amorphous SiO2 with 4.1 OH per nm², reaction AlHMe2 → AlC2H6* + H* (AlHMe2 = hydridodimethylaluminium), 1.45 nm² cell by HSE06-D3(BJ)//r2SCAN+rVV10 (remark: not checked against measurements; one patch of a glass that a learned potential made; the slab has a lower form) -> reaction energy to the adsorbed products, relative to the separated reactants -2.22 eV
bare Pt(111) surface, reaction Ru(acac)2(CO)2 → Ru(acac)2(CO)* + CO* (Ru(acac)2(CO)2 = bis(acetylacetonato)dicarbonylruthenium), 1.67 nm² cell by rev-vdW-DF2//r2SCAN+rVV10 (remark: not checked against measurements; its electronic state is in doubt) -> reaction energy to the adsorbed products, relative to the separated reactants -2.71 eV